compound  space group  functional  remark  alloy formation enthalpy from the C2/m parent compounds Mg$_{3}$Al$_{4}$ and Mg$_{3}$Cd$_{4}$ [meV atom⁻¹]
Cd$_{2}$Al$_{2}$Mg$_{3}$  Cm, #8  optB86b-vdW  doubtful: it includes the strain energy of another functional's geometry  32.71